Simulation summary

| formula | symmetry | case | theory | computed band gap [eV] |
|---|---|---|---|---|
| K2Pd | P6/mmm | - | LAK | 0.00 |
| silver hydrogen fluoride | P6$_{3}$/mmc, hexagonal | (0001) in-plane biaxial strain of +2.4% | WC | 1.63 |